First-principles data

According to DFT-PBEsol, Pt3CuNiAl3 [I4mm] has a N(E) within ~0.4 eV of E_F of 0.457 states/eV per atom. At the SG4 level, SrCa3Ru2Ga2 [Cm] (shear strain of +1.12% between the [010] and [100] directions) shows a N(E) within ~0.4 eV of E_F of 0.682 states/eV per atom. According to DFT-PBEsol, Mg2ZrTaN4 [Cmmm] has a N(E) within ~0.4 eV of E_F of 0.115 states/eV per atom and a configurational energy (P2/m ordering taken as zero) of -18.58 meV/atom. According to DFT-r2SCAN, CoRuNi2 [Pmm2] (ordered variant in P4mm) has a N(E) within ~0.4 eV of E_F of 1.165 states/eV per atom, a spin polarization near the Fermi level of -33.51 % and a max. atomic spin moment m_s of 1.796 μ_B. According to DFT-r2SCAN, BiInSb2Te6 [C2] (C2 ordering, 54% unlike pairs) has a N(E) within ~0.4 eV of E_F of 0.416 states/eV per atom. According to DFT-r2SCAN, CaCoIn [Pnma] (1.5 GPa) has a N(E) within ~0.4 eV of E_F of 0.949 states/eV per atom. At the DFT-PBEsol level, AgRu2Al3In [Amm2] (+2.4% biaxial strain parallel to (001)) shows a N(E) within ~0.4 eV of E_F of 0.448 states/eV per atom, an E(ε) − E(0) of 9.687 meV/atom and a mean biaxial stress (tension positive) of 4.341 GPa. According to DFT-r2SCAN, Sn5Si4C3 [Pm] (in the unit cell of Ge5Si4C3) has a N(E) within ~0.4 eV of E_F of 0.123 states/eV per atom. According to DFT-PBEsol, MgAg4P2 [P42/mnm] (remark: doubtful) has a N(E) within ~0.4 eV of E_F of 0.142 states/eV per atom. According to DFT-HSE06, Sr3Ta2TiO9 [P-3m1] (uniaxially strained by -2.4% along [11-20], zero transverse strain) has a N(E) within ~0.4 eV of E_F of 0.188 states/eV per atom, an E(ε) − E(0) of 7.518 meV/atom and a tension-positive uniaxial stress of -8.175 GPa. At the DFT-PBEsol level, Ge6Si5C3 [Cm] (4 GPa) shows a N(E) within ~0.4 eV of E_F of 0.101 states/eV per atom. At the DFT-r2SCAN level, Zr2Ti5C3N4 [R3m] (+2.4% biaxial strain parallel to (0001)) shows a N(E) within ~0.4 eV of E_F of 0.320 states/eV per atom, an E(ε) − E(0) of 19.58 meV/atom and a mean biaxial stress (tension positive) of 12.17 GPa. According to DFT-PBEsol, Ca4Ni4Si3Ge [R3] has a N(E) within ~0.4 eV of E_F of 0.388 states/eV per atom. At the revTPSS level, Co2Ni3Si10 [Immm] shows a N(E) within ~0.4 eV of E_F of 0.169 states/eV per atom. According to HISS, Nb2Mn3Pt [P63/mmc] (remark: doubtful: it relaxed to a cell whose proportions differ from the given one's by over 8%) has a N(E) within ~0.4 eV of E_F of 0.492 states/eV per atom. According to GFN1-xTB (tight binding), PdPt3Se8 [R-3] (+1.6% biaxial strain in the (0001) plane) has a N(E) within ~0.4 eV of E_F of 0.478 states/eV per atom, an E(ε) − E(0) of 3.458 meV/atom and a mean biaxial stress (tension positive) of 1.656 GPa. At the DFT-PBEsol level, Mo5Ni6Al [Immm] (in the unit cell of Fe5Ni6Al) shows a N(E) within ~0.4 eV of E_F of 0.804 states/eV per atom. At the rev-vdW-DF2 level, HfZr3Pb2As2 [P-6m2] shows a N(E) within ~0.4 eV of E_F of 0.666 states/eV per atom. At the DFT-r2SCAN level, Ta2CrSi2C5 [P3m1] shows a N(E) within ~0.4 eV of E_F of 0.228 states/eV per atom, a spin polarization near the Fermi level of 22.35 % and a max. atomic spin moment m_s of 2.206 μ_B. At the revTPSS level, Mn5Si3 [P63/mcm] (+1% biaxial strain in the (0001) plane) (remark: doubtful: the average over energy may be far from the value at the Fermi level itself, and can even change the other way) shows a N(E) within ~0.4 eV of E_F of 1.068 states/eV per atom. According to DFT-PBEsol, TaSi5CGe5 [P3m1] has a N(E) within ~0.4 eV of E_F of 0.426 states/eV per atom. According to DFT-PBEsol, Ti2Ta2Ru2Co3Ni3 [Cm] has a N(E) within ~0.4 eV of E_F of 1.304 states/eV per atom. According to r2SCAN+D3(BJ)-ATM, Rh3Cu2Ag2 [Cmcm] has a N(E) within ~0.4 eV of E_F of 0.816 states/eV per atom, a spin polarization near the Fermi level of -15.61 % and a max. atomic spin moment m_s of 0.712 μ_B. At the BEEF-vdW level, Sr3Rh7Cu2 [R-3m] (at 2.5 GPa) shows a N(E) within ~0.4 eV of E_F of 1.136 states/eV per atom. According to DFT-r2SCAN, ordered Sn1.25Si0.75Pb [P3m1] (+3% biaxial strain parallel to (11-20)) has a N(E) within ~0.4 eV of E_F of 0.236 states/eV per atom, an E(ε) − E(0) of 15.54 meV/atom and a mean biaxial stress (tension positive) of 2.420 GPa. At the DFT-PBEsol level, HfAuMn [I4mm] (remark: not the ground state) shows a N(E) within ~0.4 eV of E_F of 0.785 states/eV per atom, a shear modulus (VRH average) of 56.93 GPa, a modulus of elasticity (Hill average) of 151.3 GPa, a max. Γ phonon freq. (computed cell) of 206.9 1/cm, a max. atomic spin moment m_s of 3.194 μ_B and a Poisson's ratio (Voigt–Reuss–Hill average) of 0.329. At the DFT-PBEsol level, MnPd3Ag4 [Immm] (FM spin arrangement) shows a N(E) within ~0.4 eV of E_F of 0.344 states/eV per atom, a spin polarization near the Fermi level of -18.08 % and a max. atomic spin moment m_s of 3.942 μ_B. At the r2SCAN+rVV10 level, Sr2NiO3F [P4/nmm] shows a N(E) within ~0.4 eV of E_F of 0.218 states/eV per atom, a spin polarization near the Fermi level of 54.72 % and a max. atomic spin moment m_s of 0.872 μ_B. At the r2SCAN+SOC level, BaIn2 [P6/mmm] shows a N(E) within ~0.4 eV of E_F of 0.605 states/eV per atom. At the DFT-r2SCAN level, Fe2Sn [P-3m1] (FM spin arrangement) shows a N(E) within ~0.4 eV of E_F of 0.711 states/eV per atom, a spin polarization near the Fermi level of -55.10 % and a max. atomic spin moment m_s of 2.869 μ_B. At the DFT-PBEsol level, TiPtGe [P42/mmc] shows a N(E) within ~0.4 eV of E_F of 0.850 states/eV per atom and a configurational energy (F-43m ordering taken as zero) of 316.2 meV/atom. At the DFT-r2SCAN level, Ga6AlAsSb6 [R3m] (+2% biaxial strain parallel to (0001)) shows a N(E) within ~0.4 eV of E_F of 0.056 states/eV per atom, an E(ε) − E(0) of 8.221 meV/atom and a mean biaxial stress (tension positive) of 2.333 GPa.